Calculations on SnCu₂Te₃ [No. 8] with BEEF-vdW yield a volume of 30 Å³ per atom.
Calculations on BaNi3 [R-3m] with r²SCAN yield a volume of 19 Å³ per atom.
Calculations on GaAlCu₂O₄ [No. 10] with SevenNet-l3i5 (machine-learned potential) yield a volume of 11 Å³ per atom.
Calculations on Al₃Co₃Nb₂TaLi₃ [No. 44] with HSE yield a volume of 13 Å³ per atom.
Calculations on LuCoH3 [Cmcm] with r2SCAN+rVV10 yield a volume of 8 Å³ per atom.
Calculations on Nb₂Ta₆Ti [No. 164] with r2SCAN+D3(BJ) yield a volume of 18 Å³ per atom.
Calculations on Hg₂Cd₃Zn₅Se₂Te₈ [No. 6] with PET-OMat-S (machine-learned potential) yield a volume of 32 Å³ per atom.
With GGA-PBEsol, we obtain for D022 Ni₃W a volume of 12 Å³ per atom.
With PET-OMAD-S (machine-learned potential), we obtain for In₄Ga₂AsSb₅ [No. 25] a volume of 31 Å³ per atom.
Calculations on Y2PdAuAl4 [Amm2] with r2SCAN+rVV10 yield a volume of 19 Å³ per atom.
Calculations on AuPt₃La₄Ge₈ [No. 8] with PET-MAD-S 1.6 (machine-learned potential) yield a volume of 21 Å³ per atom.
With r²SCAN, we obtain for ScWN3 [P21/m] a volume of 14 Å³ per atom.